According to r²SCAN+rVV10, TlAgUSe3 (space group Cmcm) has an occupied Tl 6s band centre relative to the VBM of -5.07 eV and an occupied Ag 4d band centre relative to the VBM of -4.57 eV.
According to r2SCAN, RhAcSbO6 (space group No. 163) has an occupied Rh 4d band centre relative to the VBM of -3.13 eV, an occupied Ac 6d band centre relative to the VBM of -3.74 eV and an occupied Ac 5f band centre relative to the VBM of -3.14 eV.